DFT results

- Tl2HgF4 (space group I4/mmm, #139): HSE06 hybrid DFT calculated band gap 3.71 eV
- GeSe2 (space group Fdd2, #43): HSE06 hybrid DFT calculated band gap 2.48 eV [experimental value: GeSe2 (amorphous): optical gap = 2.2 eV (optical absorption)]
- TlPbCr3Se6 (space group C2, #5): r2SCAN meta-GGA calculated band gap 0.10 eV
- Li3MnPS (space group P4/nmm, #129): HSE06 hybrid DFT calculated band gap 1.83 eV
- LuAgF4 (space group Pnma, #62): HSE06 hybrid DFT calculated band gap 4.26 eV
- WSeBr4 (space group I4, #79): HSE06 hybrid DFT calculated band gap 2.07 eV
- vacancy-ordered double perovskite Cs2RuCl6 (space group Fm-3m): DFT (PBE) calculated band gap 0.00 eV
- SrPdSb (space group Pnma, #62): DFT (PBE) calculated band gap 0.00 eV
- TiH (space group P-42m): DFT (PBEsol) calculated band gap 0.00 eV
- CsLiS (space group P213, #198): HSE06 hybrid DFT calculated band gap 4.05 eV
- Li5SbS4 (space group R-3m, #166): HSE06 hybrid DFT calculated band gap 1.79 eV
- Cs2AgBiI6 double perovskite: HSE06 hybrid DFT calculated band gap 1.46 eV
- KNbO3 (space group P4mm): r2SCANh calculated band gap 2.79 eV
- BaAg2O2 (space group I41/amd, #141): r2SCANh calculated band gap 2.92 eV
- KSbF6 (space group Ia-3, #206): DD-r2SCANH with spin-orbit coupling calculated band gap 12.33 eV
- Ba2GaTaO6 (space group Fm-3m, #225): HSE06 hybrid DFT calculated band gap 5.52 eV